Simulation summary

r²SCAN with HSE06 band edges gives LaIr2 on Si(110) (remark: this method failed its lab check) an electron barrier height of 0.46 eV and a hole barrier height of 0.66 eV.